We ran r2SCAN + Boltzmann transport on Al-terminated D513 Ni2Al3(10-10) with a flat, clean surface (primitive surface unit cell) (remark: this method missed its lab check on pure metals) and found that its diffuseness 1 - p of electron scattering (share of drift momentum lost, 0 if specular) is 0.277, its added resistivity times thickness per surface of a thick film (averaged over current directions) is 8.59 μΩ cm nm, its added resistivity times thickness per surface of a thick film (current along [1-210]) is 3.44 μΩ cm nm, its added resistivity times thickness per surface of a thick film (current along [0001]) is 13.74 μΩ cm nm, its diffuseness 1 - p of electron scattering (share of drift momentum lost, 0 if specular) (before relaxation) is 0.219 and its added resistivity times thickness per surface of a thick film (if it were fully diffuse) is 31.02 μΩ cm nm.
We ran r2SCAN + Boltzmann transport on Si-terminated OsSi(100) surface, CsCl structure type, atomically flat and clean (primitive surface unit cell) (remark: this method missed its lab check on pure metals) and found that its diffuseness 1 - p of electron scattering (share of drift momentum lost, 0 if specular) is 0.769, its added resistivity times thickness per surface of a thick film is 18.90 μΩ cm nm, its diffuseness 1 - p of electron scattering (share of drift momentum lost, 0 if specular) (before relaxation) is 0.813 and its added resistivity times thickness per surface of a thick film (if it were fully diffuse) is 24.60 μΩ cm nm.
When Cl-covered bcc Mo(211) (4.1 Cl/nm², random deposition followed by annealing) (averaged over 2 configurations, surface cell area 146 Å²) is calculated with PBEsol + Boltzmann transport (remark: the same calculation in r2SCAN missed its lab check; the samples are probably one ordered structure), the diffuseness 1 - p of electron scattering (share of drift momentum lost, 0 if specular) is 0.672, the added resistivity times thickness per surface of a thick film (averaged over current directions) is 7.49 μΩ cm nm, the added resistivity times thickness per surface of a thick film (current along [1-1-1]) is 6.76 μΩ cm nm and the added resistivity times thickness per surface of a thick film (current along [01-1]) is 8.21 μΩ cm nm.
We ran r2SCAN + Boltzmann transport on atomic oxygen on the aluminum-terminated (110) facet of the CuAl2 θ phase (one adatom per cell) (cut with its top layer 1.35 Å above the next (Al) layer, termination variant 1, 163 Å² surface cell) (remark: this method missed its lab check on pure metals) and found that its diffuseness 1 - p of electron scattering (share of drift momentum lost, 0 if specular) is 0.554, its added resistivity times thickness per surface of a thick film (averaged over current directions) is 7.25 μΩ cm nm, its added resistivity times thickness per surface of a thick film (current along [001]) is 5.77 μΩ cm nm, its added resistivity times thickness per surface of a thick film (current along [1-10]) is 8.75 μΩ cm nm, its diffuse-scattering cross-section per defect is 27.3 Å² and its rise in resistivity times thickness over the clean surface's, scaled to one defect per nm² is 3.57 μΩ cm nm.